DFT results

Compound  Space group  Method  Result
Zr4PdC2  Cmcm  r2SCAN meta-GGA  E$_{form}$ -0.79 eV per atom
C$_{11}$H$_9$F$_2$NO$_2$  P$\bar{1}$, No. 2  r2SCAN+rVV10  effective hole mass parallel to b 1.9 m_0; effective hole mass along a direction tilted 8° from the normal to the b–c plane 7.7 m_0
NaFe3O5  Pnnm  r2SCAN+U  CBM effective mass 3.60 m_0
Sc$_3$Mg$_3$Rh$_2$  P$\bar{6}$2m, No. 189  r2SCAN meta-GGA  λ$_{dip}$ (reflectance) 400 nm; reflectance at the dip 43 %
lithium yttrium borate  P2$_1$/c, No. 14  r2SCAN shifted to the HSE06 gap  index of refraction at 589 nm for light polarized 24° from the c-axis 1.59; n$_b$(589 nm) 1.65; 589 nm refractive index along an indicatrix axis inclined at 39° to a 1.65
TlSrMn$_2$Br$_8$  P$\bar{3}$, No. 147  r2SCAN+U+rVV10  electronic density of states N(E$_F$) with SO coupling 0.68 per eV per atom
NbZn$_{16}$  Cmcm, No. 63  r2SCAN meta-GGA  DOS(E$_F$) 0.21 per eV per atom
Pd$_6$GeBi  P4/mmm, No. 123  r2SCAN meta-GGA  volume-normalised absorption cross-section of a small spherical particle in water over 400–700 nm 11 μm²/μm³; volume-normalised absorption cross-section of a small spherical particle in water over 700–1350 nm 2.7 μm²/μm³
LuYN2  R-3m  HSE06 hybrid DFT  calculated minimum vertical gap between the valence and conduction bands 1.57 eV; calculated E$_g$^SOC 0.94 eV
Ca2AuTe (calcium gold telluride)  Cmcm  r2SCAN+rVV10  Au–Au nearest-neighbor distance 2.85 Å; d$_{NN}$(Ca–Te) 3.05 Å
YSc$_2$HfRh$_4$  R$\bar{3}$m, No. 166  r2SCAN meta-GGA  electron occupation of the 4d subshell per rhodium atom 8.4; band center ε_4d − E$_F$ of occupied Rh states -3.02 eV
Y$_6$PdAl  I4/mmm, No. 139  r2SCAN meta-GGA  plasma energy 2.04 eV; root mean square (RMS) electron velocity on the Fermi surface 2.42 ×10⁵ m/s; ρλ 32.9 ×10⁻¹⁶ Ω m²; minimum plasma energy ħω_p 1.20 eV; largest principal value of ω$_p$ 2.36 eV; resistivity–mean free path product along the best axis 26.4 ×10⁻¹⁶ Ω m²